Formula; Space group; Case; Method; Remark; Result
ScPt12Sn3; P4/mmm; neutral Sc-on-Sn antisite (site 1 of 2), 32-atom cell, from the pure elements; LDA; doubtful: it includes the strain energy of another functional's geometry; defect formation energy -2.67 eV
Pd3AuZn; C2/c, monoclinic; (001) surface, 4.5 Å thick film; r²SCAN; -; "average nearest-neighbor distance 2.671 Å; film thickness (nucleus to nucleus) 2.544 Å; separation of the closest pair of atoms 2.627 Å"
Pb3Sn2S4Se; I4mm, tetragonal; (100) surface, 8.3 Å thick film; LDA; doubtful: it includes the strain energy of another functional's geometry; γ_surf 0.40 J m⁻²
NbW3S7Se; Cm; Cl substituting for S (site 4 of 7), 1 in 14; MACE-MPA-0 (machine-learned potential); doubtful: it includes the strain energy of another functional's geometry; substitutional energy 0.13 eV
Ti2Ir2Sn; P4/mbm, tetragonal; neutral Ir-site vacancy (V_Ir), 30 atoms per supercell; r²SCAN; -; "average outward relaxation of the first-neighbor shell around the defect -0.046 Å; maximum change in position of a host atom 0.167 Å"
Cu8Zn4Al7Ga; Fmm2, orthorhombic; -; SevenNet-l3i5 (machine-learned potential); -; ΔE_f -0.17 eV/atom
Zr3CAs; Cmcm, orthorhombic; P-on-As substitution (P_As), site fraction 1/6; r²SCAN; -; substitutional energy -0.32 eV
SrMg2Sn2; Cmme, orthorhombic; -; GGA-PBEsol; -; density of states N(E) averaged over approximately E_F ± 0.4 eV 0.217 states/eV per atom